{"formula": "low-density a-InGaZnO4 (ρ = 5.53 g/cm³)", "case": "O atom (bonded to 1 In, 2 Ga and 1 Zn; 3.19 Å from the defect) at an O vacancy holding one H (charge -1; as H on metal; the missing O was bonded to 1 Ga and 3 Zn; nearest metals Zn at 2.0 Å, Ga at 2.2 Å, Zn at 2.5 Å, Zn at 2.5 Å and Zn at 2.7 Å)", "xc": "r²SCAN", "remark": "not checked against measurements; a learned potential made the glass; it may ionize in a larger cell; metals trap two of the electrons, and in HSE06 such forms are almost never as stable as charge +1; without the cell's charged background, about 0.2 eV higher per unit of positive charge; with the core hole its sign may differ", "O 1s XPS binding energy shift (initial-state approximation) referenced to the mean of all O sites in the defect-free film [eV]": 0.03, "change in the atom's initial-state O 1s binding energy on introducing the defect [eV]": -0.12}